Formula  Symmetry  Case  Theory  Remark  Result
intermetallic LiTa3Os4  I41/amd, No. 141  (212) slab  DFT-r2SCAN  -  surface energy per unit area 3.31 J/m²
barium magnesium selenide (Ba2MgSe3)  Pnma, No. 62  -  DFT-HSE06  -  calculated E_g (direct) 2.86 eV; bandgap calculated with spin–orbit coupling (SOC) 2.74 eV
Zn4N2BrCl  I-42m, No. 121  -  DFT-r2SCAN  -  D_calc 5.03 g/cm3; decomposition energy (negative if stable) 105 meV/atom; cohesive energy per atom 2.74 eV/atom
intermetallic LaGa6  I4/mmm, No. 139  (114) slab  DFT-r2SCAN  -  work function φ 3.98 eV
Na2GeHTe3O12F  Cm, No. 8  -  DFT-r2SCAN  -  magnetization M 0.00 μB/atom
yttrium vanadium oxide (Y7V8O24)  Cm, No. 8  -  DFT-r2SCAN  -  D_calc 5.37 g/cm3; decomposition energy (negative if stable) 18 meV/atom; cohesive energy per atom 6.69 eV/atom
thorium tantalum nitride (Th3Ta2N7)  I4/mmm, No. 139  (102) slab  DFT-r2SCAN  -  surface energy per unit area 1.30 J/m²
trigonal HfMo2O8  P-31c, No. 163  -  r2SCAN+rVV10  -  average volume per atom 15.2 Å^3/atom
Mg4SbTe2I  I-42m, No. 121  -  DFT-HSE06  -  calculated E_g (direct) 2.74 eV; bandgap calculated with spin–orbit coupling (SOC) 2.44 eV
Ca2PbTiSi2O10  P-1  -  DFT-r2SCAN  -  average volume per atom 12.2 Å^3/atom
intermetallic NiPd  Fd-3m, No. 227  -  DFT-r2SCAN  -  average volume per atom 12.9 Å^3/atom
W(AsO3)(AsO4)  C2  -  r2SCAN+U  -  average volume per atom 14.6 Å^3/atom
titanium oxide (Ti3O2)  R-3m, No. 166  -  DFT-r2SCAN  -  average volume per atom 11.2 Å^3/atom
Zn4Re2Te5O26  R-3  -  r2SCAN+rVV10  -  average volume per atom 12.2 Å^3/atom
Hf8TaTlGa2C6Bi2  R-3m, No. 166  -  r2SCAN+rVV10  -  magnetization M 0.00 μB/atom
actinium tin germanide (AcSnGe)  I41md, No. 109  (103) slab  DFT-r2SCAN  -  surface energy per unit area 0.56 J/m²
intermetallic WCo6Al  Fm-3m, No. 225  -  DFT-r2SCAN  -  ΔH_f 0.05 eV/atom
MgAl2GeN4  Pc, No. 7  -  G0W0@r2SCAN (with r2SCAN's spin-orbit coupling added)  -  calculated smallest direct gap from G0W0 with spin-orbit coupling 5.20 eV; calculated E_g,dir − E_g (G0W0+SOC) 0.00 eV
BaCo2(AsO4)2  R-3  -  r2SCAN+U  the magnetic order is undecided  magnetization M 0.46 μB/atom
titanium aluminum germanide (TiAl2Ge)  I-4m2, No. 119  -  DFT-r2SCAN  -  ΔH_f -0.36 eV/atom
scandium hafnium nitride (ScHf3N4)  Pm-3m, No. 221  -  DFT (LDA)  -  magnetization M 0.00 μB/atom
calcium magnesium sulfide (CaMgS2)  R-3m, No. 166  -  DFT-HSE06  -  calculated E_g (direct) 4.68 eV; D_calc 2.63 g/cm3; decomposition energy (negative if stable) 30 meV/atom
Sr2Si3O8  P21/c, No. 14  -  DFT-r2SCAN  -  separation between the STH level and the top of the valence band 2.85 eV; self-trapped hole (STH) binding energy 1.28 eV; O-centered hole polaron level depth 2.85 eV
lithium actinium indium selenide (Li2AcInSe4)  Ama2, No. 40  -  DFT-r2SCAN  -  magnetization M 0.00 μB/atom